Computed values

- polar orthorhombic (Pca21) Hf0.5Zr0.5O2 with Ti on 6.25% of the cation sites, (001) film, 0% biaxial strain, Hf15Zr15Ti2O64 SQS cell, homogeneous polarization switching via Pbcm with O crossing the cation planes: PBEsol (remark: not checked against measurements) switching barrier 140.6 meV per formula unit, energy of the reversed state relative to the start, with the dopants left in place 0.2 meV per formula unit, spontaneous polarization (half the charge switched along c) 67.9 μC/cm²
- wurtzite-structure Al0.75Sc0.25N with 12.5% of its cation sites occupied by In, 0 GPa, one Al30Sc12In6N48 quasirandom supercell, spatially uniform +P to −P switching through P6_3/mmc: r²SCAN+rVV10 (remark: not checked against measurements) switching barrier 156.8 meV per formula unit, energy of the reversed state relative to the start, with the dopants left in place 7.6 meV per formula unit, spontaneous polarization (half the charge switched along c) 116.2 μC/cm²
- o-HfO2 (Pca21) with 6.25 cation % La filled layer by layer into adjacent cation planes stacked along [001] and compensating vacancies at 1.56% of the O positions, Hf30La2O63 cell at zero stress, coherent polarization reversal in which polar layers become spacers and vice versa: r2SCAN (remark: not checked against measurements) switching barrier 57.0 meV per formula unit, energy of the reversed state relative to the start, with the dopants left in place 11.8 meV per formula unit, spontaneous polarization (half the charge switched along c) 47.3 μC/cm²
- calcium-doped Hf0.5Zr0.5O2 in the polar Pca2_1 phase, Ca on 3.12% of cation sites with compensating V_O on 1.56% of O sites, (111) film under +1% biaxial strain, one quasirandom Zr16Hf15CaO63 supercell, lowest of the unconstrained polarization-reversal paths found, 32 f.u. reversed: LDA (remark: not checked against measurements) switching barrier 28.5 meV per formula unit
- wurtzite-structure Ga0.75Sc0.25N with 8.33% of its cation sites occupied by B, fully relaxed, one Ga32Sc12B4N48 SQS, lowest unconstrained polarization switching pathway found for 48 f.u.: HSE06 on r²SCAN+rVV10 geometries (remark: not checked against measurements) switching barrier 75.0 meV per formula unit
- polar orthorhombic (Pca21) ZrO2 with Ti on 6.25% of the cation sites, (111) film, +1% biaxial strain, Zr30Ti2O64 SQS cell, homogeneous polarization switching via Pbcm with O crossing the cation planes: PBEsol (remark: not checked against measurements) switching barrier 134.8 meV per formula unit, energy of the reversed state relative to the start, with the dopants left in place 2.2 meV per formula unit, spontaneous polarization (half the charge switched along c) 70.4 μC/cm²
- (Mg, Ti)-codoped w-AlN with Mg on 8.33% and Ti on 8.33% of cation sites, 0 GPa, one Al40Mg4Ti4N48 quasirandom supercell, spatially uniform +P to −P switching through P6_3/mmc: HSE06 on r²SCAN+rVV10 geometries (remark: not checked against measurements) switching barrier 143.1 meV per formula unit
- iron-doped HfO2 in the polar Pca2_1 phase, Fe on 6.25% of cation sites with compensating V_O on 1.56% of O sites, fully relaxed, one Hf30Fe2O63 SQS, lowest unconstrained polarization switching pathway found for 32 f.u.: r2SCAN (remark: not checked against measurements) switching barrier 50.8 meV per formula unit
- wurtzite-structure GaN with 25% of its cation sites occupied by In, 0 GPa, one Ga36In12N48 quasirandom supercell, spatially uniform +P to −P switching through P6_3/mmc: PBEsol (remark: not checked against measurements) switching barrier 422.9 meV per formula unit, energy of the reversed state relative to the start, with the dopants left in place 0.6 meV per formula unit, spontaneous polarization (half the charge switched along c) 126.0 μC/cm²
- wurtzite-structure AlN with 33.3% of its cation sites occupied by Yb, fully relaxed, one Al32Yb16N48 SQS, lowest unconstrained polarization switching pathway found for 48 f.u.: PBEsol (remark: not checked against measurements) switching barrier 45.6 meV per formula unit
- cadmium-doped Hf0.5Zr0.5O2 in the polar Pca2_1 phase, Cd on 6.25% of cation sites with compensating V_O on 3.12% of O sites, zero stress, one Hf15Zr15Cd2O62 SQS supercell, coherent switching, oxygen moving across the cation planes, Pbcm pathway: PBEsol (remark: not checked against measurements) switching barrier 143.4 meV per formula unit, energy of the reversed state relative to the start, with the dopants left in place 1.2 meV per formula unit, spontaneous polarization (half the charge switched along c) 62.8 μC/cm²
- gallium-doped ZrO2 in the polar Pca2_1 phase, Ga on 6.25% of cation sites with compensating V_O on 1.56% of O sites, zero stress, one Zr30Ga2O63 SQS supercell, coherent switching, oxygen moving across the cation planes, Pbcm pathway: r2SCAN (remark: not checked against measurements) switching barrier 137.4 meV per formula unit, energy of the reversed state relative to the start, with the dopants left in place 9.4 meV per formula unit, spontaneous polarization (half the charge switched along c) 73.2 μC/cm²
- polar orthorhombic (Pca21) HfO2 with Ti on 6.25% of the cation sites, fully relaxed, one Hf30Ti2O64 SQS, lowest unconstrained polarization switching pathway found for 32 f.u.: r²SCAN+rVV10 (remark: not checked against measurements) switching barrier 58.1 meV per formula unit
- wurtzite-structure AlN with 41.7% of its cation sites occupied by Sc, (0001) film under +2% biaxial strain, one quasirandom Al28Sc20N48 supercell, lowest of the unconstrained polarization-reversal paths found, 48 f.u. reversed: r²SCAN+rVV10 (remark: not checked against measurements) switching barrier 33.8 meV per formula unit
- (Ca, Si)-codoped w-GaN with Ca on 12.5% and Si on 12.5% of cation sites, 0 GPa, one Ga36Ca6Si6N48 quasirandom supercell, spatially uniform +P to −P switching through P6_3/mmc: r²SCAN+rVV10 (remark: not checked against measurements) switching barrier 414.2 meV per formula unit, energy of the reversed state relative to the start, with the dopants left in place -4.2 meV per formula unit, spontaneous polarization (half the charge switched along c) 129.9 μC/cm²
- calcium-doped HfO2 in the polar Pca2_1 phase, Ca on 3.12% of cation sites with compensating V_O on 1.56% of O sites, (111)-oriented film at -3% epitaxial strain, biaxial, one Hf31CaO63 special quasirandom structure, uniform switching through the t-phase: HSE06 on r²SCAN+rVV10 geometries (remark: not checked against measurements; the tetragonal structure is no minimum here, so the path may pass by others) switching barrier 32.5 meV per formula unit